First-principles data

amorphous InGaZnO4, O atom (bonded to 1 In, 1 Ga and 1 Zn; 3.25 Å from the defect) at an O vacancy (charge 0; the missing O was bonded to 1 In, 1 Ga and 2 Zn; nearest metals Zn at 1.5 Å, Ga at 2.0 Å, Zn at 2.3 Å, In at 2.9 Å and Ga at 3.3 Å) by r²SCAN (remark: such values missed their lab check; a learned potential made the glass) -> C_Q(¹⁷O) 5.02 MHz, EFG asymmetry parameter η 0.57